Simulation summary

Task: estimate the r2SCAN+rVV10 result for Fm-3m TiN (100) on an I-42d MgGeP2 (101) substrate.
Answer: shortest film–substrate distance 2.20 Å and interfacial dipole shift -1.36 eV

Task: estimate the r2SCAN+rVV10 result for Pb (111) on TaN (110) (rock salt type).
Answer: interface distance d_int 2.50 Å